Computed values

With DFT (r2SCAN), we obtain for orthorhombic Nb$_3$C$_4$ [No. 71] an average DOS within approximately ±0.2 eV of the Fermi level of 0.449 states/eV per atom, a G$_{Hill}$ of 104.4 GPa, a Young's modulus E in the Hill approximation of 276.9 GPa, a VRH Poisson's ratio of 0.326, a longitudinal sound velocity v$_l$ (polycrystalline) of 7.381 km/s and an aggregate shear-wave velocity V$_S$ of 3.753 km/s.
Calculations on trigonal ZrNbSe$_2$Te$_2$ [No. 164] with r²SCAN+rVV10 yield an average DOS within approximately ±0.2 eV of the Fermi level of 0.602 states/eV per atom.
With N12, we obtain for hexagonal PtIr$_3$Ge$_2$ [No. 187] an average DOS within approximately ±0.2 eV of the Fermi level of 0.413 states/eV per atom.
With DFT-PBEsol, we obtain for trigonal Ga$_4$NPAs$_2$ [No. 156] (at 2 GPa) an average DOS within approximately ±0.2 eV of the Fermi level of 0.082 states/eV per atom.
Calculations on hexagonal Mn$_3$Co [No. 194] (at 2 GPa) with DFT-PBEsol yield an average DOS within approximately ±0.2 eV of the Fermi level of 1.117 states/eV per atom, a G$_{Hill}$ of 172.5 GPa, a Young's modulus E in the Hill approximation of 437.9 GPa, an elastic stiffness constant C$_{11}$ of 534.8 GPa, an elastic stiffness constant C$_{12}$ of 218.5 GPa and an elastic stiffness constant C$_{13}$ of 180.0 GPa.
With vdW-DF-cx, we obtain for rhombohedral BaLa$_2$Ir [No. 166] an average DOS within approximately ±0.2 eV of the Fermi level of 0.933 states/eV per atom.
Calculations on rhombohedral La$_2$NiAlO$_6$ [No. 148] with PBEsol+U yield an average DOS within approximately ±0.2 eV of the Fermi level of 0.327 states/eV per atom, a spin polarisation of the electronic states near the Fermi level of 99.90 % and a highest spin magnetic moment among all atomic sites of 1.434 Bohr magnetons.
With DFT-PBEsol, we obtain for a sheet of Si$_5$P (on the lattice of As5P) an average DOS within approximately ±0.2 eV of the Fermi level of 0.243 states/eV per atom.
With DFT-PBEsol, we obtain for tetragonal La$_2$Pd$_4$GaAl$_3$ [No. 115] (-1.2% uniaxial strain along [001]) an average DOS within approximately ±0.2 eV of the Fermi level of 0.657 states/eV per atom, a strain energy of 0.245 meV atom⁻¹ and a uniaxial stress (+ tensile, − compressive) of -0.521 GPa.
With rev-vdW-DF2, we obtain for Ba2InBi5 [I4mm] (-3.6% uniaxial strain along [110]) an average DOS within approximately ±0.2 eV of the Fermi level of 0.552 states/eV per atom.
With vdW-DF3-opt2, we obtain for orthorhombic Sn$_3$CdO$_4$ [No. 38] an average DOS within approximately ±0.2 eV of the Fermi level of 0.049 states/eV per atom.
Calculations on Hf3VCo4 [P4/mmm] (+1% biaxial strain in the (001) plane) with HISS yield an average DOS within approximately ±0.2 eV of the Fermi level of 0.242 states/eV per atom, a spin polarisation of the electronic states near the Fermi level of 70.93 % and a highest spin magnetic moment among all atomic sites of 1.681 Bohr magnetons.
With mBEEF, we obtain for rhombohedral GaAl$_4$N$_2$As$_3$ [No. 160] an average DOS within approximately ±0.2 eV of the Fermi level of 0.056 states/eV per atom.
With DFT (LDA), we obtain for tetragonal TiS$_2$ [No. 136] an average DOS within approximately ±0.2 eV of the Fermi level of 0.145 states/eV per atom.
Calculations on Y2Cd3Si2 [C2/m] (on the lattice of Y2Al3Si2) with DFT (LDA) yield an average DOS within approximately ±0.2 eV of the Fermi level of 0.465 states/eV per atom.
Calculations on cubic Ba$_2$PtNiS$_6$ [No. 225] (at 1 GPa) with WC yield an average DOS within approximately ±0.2 eV of the Fermi level of 1.133 states/eV per atom.
With DFT (r2SCAN), we obtain for monoclinic Co$_4$PdMn [No. 8] an average DOS within approximately ±0.2 eV of the Fermi level of 0.879 states/eV per atom, a spin polarisation of the electronic states near the Fermi level of -68.19 % and a highest spin magnetic moment among all atomic sites of 3.295 Bohr magnetons.
With TASK, we obtain for tetragonal VMo$_7$ [No. 123] an average DOS within approximately ±0.2 eV of the Fermi level of 0.497 states/eV per atom.
Calculations on rhombohedral Hg$_4$AgCuAl$_2$ [No. 166] (on the lattice of Au4AgCuAl2) with DFT (r2SCAN) yield an average DOS within approximately ±0.2 eV of the Fermi level of 0.305 states/eV per atom.
Calculations on PdNi2InSb [P3m1] with hybrid DFT (HSE06) yield an average DOS within approximately ±0.2 eV of the Fermi level of 0.380 states/eV per atom, a G$_{Hill}$ of 44.31 GPa, a Young's modulus E in the Hill approximation of 119.6 GPa, an elastic stiffness constant C$_{11}$ of 201.0 GPa, an elastic stiffness constant C$_{12}$ of 137.6 GPa and an elastic stiffness constant C$_{13}$ of 78.80 GPa.
With DFT (r2SCAN), we obtain for cubic Ni$_2$FeAl [No. 225] an average DOS within approximately ±0.2 eV of the Fermi level of 0.793 states/eV per atom, a mean Fermi velocity ⟨v$_F$⟩ of 3.640 10⁵ m/s, a spin polarisation of the electronic states near the Fermi level of -57.98 % and a highest spin magnetic moment among all atomic sites of 3.254 Bohr magnetons.
With optB88-vdW, we obtain for tetragonal Pd$_8$Tl [No. 139] an average DOS within approximately ±0.2 eV of the Fermi level of 1.227 states/eV per atom.
With DFT-PBEsol, we obtain for orthorhombic TiNi$_3$ [No. 59] (at 10 GPa) (remark: doubtful: the average over energy may be far from the value at the Fermi level itself, and can even change the other way) an average DOS within approximately ±0.2 eV of the Fermi level of 0.460 states/eV per atom.
With DFT (r2SCAN), we obtain for monoclinic Ta$_7$Mo [No. 12] an average DOS within approximately ±0.2 eV of the Fermi level of 1.068 states/eV per atom.
Calculations on rhombohedral Zr$_3$FeSe$_6$ [No. 148] with N12 yield an average DOS within approximately ±0.2 eV of the Fermi level of 0.466 states/eV per atom and a highest spin magnetic moment among all atomic sites of 0.000 Bohr magnetons.
With DFT (r2SCAN), we obtain for TiMnFePt [F-43m] (+0.75% biaxial strain in the (001) plane) (remark: doubtful) an average DOS within approximately ±0.2 eV of the Fermi level of 0.464 states/eV per atom, a mean Fermi velocity ⟨v$_F$⟩ of 3.004 10⁵ m/s, a spin polarisation of the electronic states near the Fermi level of 9.12 %, a highest spin magnetic moment among all atomic sites of 3.745 Bohr magnetons, an orbital moment of the most magnetic element of 0.027 Bohr magnetons and a strain energy of 0.797 meV atom⁻¹.
With DFT-PBEsol, we obtain for MoPt3 [Pm-3m] (+1.5% biaxial strain in the (001) plane) an average DOS within approximately ±0.2 eV of the Fermi level of 1.105 states/eV per atom, a spin polarisation of the electronic states near the Fermi level of 19.56 %, a highest spin magnetic moment among all atomic sites of 1.253 Bohr magnetons, a strain energy of 6.816 meV atom⁻¹ and a ⟨σ$_∥$⟩ (tension positive) of 4.924 GPa.
With HSE06+D3(BJ), we obtain for monoclinic HfTiTe$_4$ [No. 10] an average DOS within approximately ±0.2 eV of the Fermi level of 0.199 states/eV per atom.
Calculations on Ti2GaC [R3m] with rVV10 yield an average DOS within approximately ±0.2 eV of the Fermi level of 0.333 states/eV per atom and a mean Fermi velocity ⟨v$_F$⟩ of 4.273 10⁵ m/s.
Calculations on monoclinic HfVSeTe$_3$ [No. 6] (on the lattice of HfNbSeTe3) with EV93 yield an average DOS within approximately ±0.2 eV of the Fermi level of 0.426 states/eV per atom, a spin polarisation of the electronic states near the Fermi level of 61.59 % and a highest spin magnetic moment among all atomic sites of 1.566 Bohr magnetons.
Calculations on orthorhombic TaV$_3$Cu$_4$ [No. 25] with MS0 yield an average DOS within approximately ±0.2 eV of the Fermi level of 0.511 states/eV per atom.
With DFT-PBEsol, we obtain for Cs2IrF6 [Fm-3m] (+3% biaxial strain in the (111) plane) an average DOS within approximately ±0.2 eV of the Fermi level of 0.909 states/eV per atom, a spin polarisation of the electronic states near the Fermi level of -99.54 %, a highest spin magnetic moment among all atomic sites of 0.490 Bohr magnetons, a strain energy of 2.364 meV atom⁻¹ and a ⟨σ$_∥$⟩ (tension positive) of 0.611 GPa.